DFT results

| Formula | Space group | Case | Functional | Remark | Result |
|---|---|---|---|---|---|
| monoclinic YO2H | - | negative charge carriers (e⁻) | HSE06 + spin-orbit coupling | - | Seebeck coefficient S at T = 900 K and doping concentration 1e+18 cm⁻³ -558 uV/K; Seebeck coefficient S at T = 900 K and doping concentration 1e+19 cm⁻³ -362 uV/K; Seebeck coefficient S at T = 900 K and doping concentration 1e+20 cm⁻³ -183 uV/K; Seebeck coefficient S at T = 900 K and doping concentration 1e+21 cm⁻³ -108 uV/K |
| Li4P4O8N4H4·4H2O | P-1 | holes | r²SCAN + spin-orbit coupling | The holes are so heavy that they may hop rather than move in bands, which the calculation assumes | Seebeck coefficient S at T = 900 K and doping concentration 1e+18 cm⁻³ 750 uV/K; Seebeck coefficient S at T = 900 K and doping concentration 1e+19 cm⁻³ 551 uV/K; Seebeck coefficient S at T = 900 K and doping concentration 1e+20 cm⁻³ 351 uV/K; Seebeck coefficient S at T = 900 K and doping concentration 1e+21 cm⁻³ 139 uV/K |
| SnRhS | P2_1/c | free holes | r²SCAN + spin-orbit coupling | The undoped crystal's own electrons and holes change the coefficient by 10 μV/K or more up to 10¹⁸ per cm³ at 300 K, up to 10¹⁹ at 600 K and up to 10²⁰ at 900 K, and the second set's often at heavier doping and lower temperature too. Those values hang on the gap, and on giving electrons and holes the same relaxation time. r2SCAN usually makes a gap too narrow. HSE06 gives these bands a gap of 0.53 eV | Seebeck coefficient S at T = 900 K and doping concentration 1e+18 cm⁻³ 137 uV/K; Seebeck coefficient S at T = 900 K and doping concentration 1e+19 cm⁻³ 148 uV/K; Seebeck coefficient S at T = 900 K and doping concentration 1e+20 cm⁻³ 200 uV/K; Seebeck coefficient S at T = 900 K and doping concentration 1e+21 cm⁻³ 113 uV/K |
| KNO3 phase II | - | negative charge carriers (e⁻) | r²SCAN + spin-orbit coupling | - | Seebeck coefficient S at T = 900 K and doping concentration 1e+18 cm⁻³ -742 uV/K; Seebeck coefficient S at T = 900 K and doping concentration 1e+19 cm⁻³ -544 uV/K; Seebeck coefficient S at T = 900 K and doping concentration 1e+20 cm⁻³ -347 uV/K; Seebeck coefficient S at T = 900 K and doping concentration 1e+21 cm⁻³ -164 uV/K |
| Ba2InO3F | P4/nmm | holes | HSE06 + spin-orbit coupling | - | Seebeck coefficient S at T = 900 K and doping concentration 1e+18 cm⁻³ 646 uV/K; Seebeck coefficient S at T = 900 K and doping concentration 1e+19 cm⁻³ 448 uV/K; Seebeck coefficient S at T = 900 K and doping concentration 1e+20 cm⁻³ 250 uV/K; Seebeck coefficient S at T = 900 K and doping concentration 1e+21 cm⁻³ 75 uV/K |
| α-BeO | - | negative charge carriers (e⁻) | HSE06 + spin-orbit coupling | - | Seebeck coefficient S at T = 900 K and doping concentration 1e+18 cm⁻³ -568 uV/K; Seebeck coefficient S at T = 900 K and doping concentration 1e+19 cm⁻³ -371 uV/K; Seebeck coefficient S at T = 900 K and doping concentration 1e+20 cm⁻³ -184 uV/K |
| L12 YAl3 | Pm-3m | holes | r²SCAN + spin-orbit coupling | The undoped crystal's own electrons and holes change the coefficient by 10 μV/K or more up to 10²¹ per cm³ at 300 K, up to 10²¹ at 600 K and up to 10²¹ at 900 K, and the second set's often at heavier doping and lower temperature too. Those values, of which some even have their sign reversed, hang on the overlap, and on giving electrons and holes the same relaxation time. r2SCAN can close a real gap. HSE06 gives these bands no gap | Seebeck coefficient S at T = 900 K and doping concentration 1e+18 cm⁻³ -1 uV/K; Seebeck coefficient S at T = 900 K and doping concentration 1e+19 cm⁻³ -1 uV/K; Seebeck coefficient S at T = 900 K and doping concentration 1e+20 cm⁻³ -1 uV/K; Seebeck coefficient S at T = 900 K and doping concentration 1e+21 cm⁻³ -2 uV/K |
| TlClO4 | Pnma | holes | HSE06 + spin-orbit coupling | - | Seebeck coefficient S at T = 900 K and doping concentration 1e+18 cm⁻³ 768 uV/K; Seebeck coefficient S at T = 900 K and doping concentration 1e+19 cm⁻³ 570 uV/K; Seebeck coefficient S at T = 900 K and doping concentration 1e+20 cm⁻³ 373 uV/K; Seebeck coefficient S at T = 900 K and doping concentration 1e+21 cm⁻³ 188 uV/K |
| AgLaBaS3 | Cmcm | negative charge carriers (e⁻) | r²SCAN + spin-orbit coupling | - | Seebeck coefficient S at T = 900 K and doping concentration 1e+18 cm⁻³ -619 uV/K; Seebeck coefficient S at T = 900 K and doping concentration 1e+19 cm⁻³ -422 uV/K; Seebeck coefficient S at T = 900 K and doping concentration 1e+20 cm⁻³ -230 uV/K; Seebeck coefficient S at T = 900 K and doping concentration 1e+21 cm⁻³ -75 uV/K |
| cubic RuSe2 | - | free holes | r²SCAN + spin-orbit coupling | The undoped crystal's own electrons and holes change the coefficient by 10 μV/K or more up to 10¹⁹ per cm³ at 600 K and up to 10²⁰ at 900 K, and the second set's often at heavier doping and lower temperature too. Those values, of which some even have their sign reversed, hang on the gap, and on giving electrons and holes the same relaxation time. r2SCAN usually makes a gap too narrow. HSE06 gives these bands a gap of 1.24 eV | Seebeck coefficient S at T = 900 K and doping concentration 1e+18 cm⁻³ -201 uV/K; Seebeck coefficient S at T = 900 K and doping concentration 1e+19 cm⁻³ -160 uV/K; Seebeck coefficient S at T = 900 K and doping concentration 1e+20 cm⁻³ 343 uV/K; Seebeck coefficient S at T = 900 K and doping concentration 1e+21 cm⁻³ 306 uV/K |
| ilmenite-type TiZnO3 | - | negative charge carriers (e⁻) | HSE06 + spin-orbit coupling | - | Seebeck coefficient S at T = 900 K and doping concentration 1e+18 cm⁻³ -870 uV/K; Seebeck coefficient S at T = 900 K and doping concentration 1e+19 cm⁻³ -671 uV/K; Seebeck coefficient S at T = 900 K and doping concentration 1e+20 cm⁻³ -473 uV/K; Seebeck coefficient S at T = 900 K and doping concentration 1e+21 cm⁻³ -273 uV/K |
| Ga2MgSiN4 | I-42m | negative charge carriers (e⁻) | r²SCAN + spin-orbit coupling | - | Seebeck coefficient S at T = 900 K and doping concentration 1e+18 cm⁻³ -475 uV/K; Seebeck coefficient S at T = 900 K and doping concentration 1e+19 cm⁻³ -281 uV/K; Seebeck coefficient S at T = 900 K and doping concentration 1e+20 cm⁻³ -115 uV/K |